beta-Si3N4 (No. 176), point defect Cd_{Si}, net spin 1 μB at charge +1 and 2 μB at charge 0 by r2SCAN (remark: the spin is unsure; one charge would lose its carrier to a band) → mass-weighted structural difference ΔQ = (Σ m_i ΔR_i²)^½ between charge states +1 and 0 4.28 amu^½ Å, max. atomic displacement, +1/0 0.77 Å
monoclinic HfO2, point defect Co_{i}, net spin 2 μB at charge +1 and 1 μB at charge 0, in a metastable form at charge 0 by HSE06 → mass-weighted structural difference ΔQ = (Σ m_i ΔR_i²)^½ between charge states +1 and 0 4.24 amu^½ Å, max. atomic displacement, +1/0 0.40 Å
m-ZrO2, point defect Os_{Zr}, net spin 1 μB at charge -3 and 0 μB at charge -4, in a metastable form at charge -4 by HSE06 (remark: one charge is never the lowest (negative U); it has rearranged away from the named sites) → mass-weighted structural difference ΔQ = (Σ m_i ΔR_i²)^½ between charge states -3 and -4 1.76 amu^½ Å, max. atomic displacement, -3/-4 0.11 Å
c-Si, v_{Si}–Bi_{Si} center, net spin 2 μB at charge +1 and 1 μB at charge 0 by DD-r2SCAN (remark: the spin is unsure; may be a broken-symmetry spin state) → mass-weighted structural difference ΔQ = (Σ m_i ΔR_i²)^½ between charge states +1 and 0 1.56 amu^½ Å, max. atomic displacement, +1/0 0.13 Å
4H-SiC (P63mc), Mo on Si's site, on the quasi-cubic site of Si, net spin 0 μB at charge +2 and 1 μB at charge +1 by r2SCAN → mass-weighted structural difference ΔQ = (Σ m_i ΔR_i²)^½ between charge states +2 and +1 0.58 amu^½ Å, max. atomic displacement, +2/+1 0.05 Å
α-quartz SiO2 (P3221), Pd on Si's site, net spin 0 μB at charge -2 and 1 μB at charge -3 by DD-r2SCAN (remark: an unsure charge correction; a lower state was found) → mass-weighted structural difference ΔQ = (Σ m_i ΔR_i²)^½ between charge states -2 and -3 10.01 amu^½ Å, max. atomic displacement, -2/-3 1.06 Å
wurtzite GaN (No. 186), H_{i}–v_{Ga} center, net spin 1 μB at charge -1 and 0 μB at charge -2 by HSE06 → mass-weighted structural difference ΔQ = (Σ m_i ΔR_i²)^½ between charge states -1 and -2 1.76 amu^½ Å, max. atomic displacement, -1/-2 0.12 Å
zinc-blende InP (F-43m), Ga on P's site, net spin 2 μB at charge +2 and 3 μB at charge +1 by HISS (remark: one charge is never the lowest (negative U); the same atoms are lower as another defect; the spin is unsure) → mass-weighted structural difference ΔQ = (Σ m_i ΔR_i²)^½ between charge states +2 and +1 5.97 amu^½ Å, max. atomic displacement, +2/+1 0.49 Å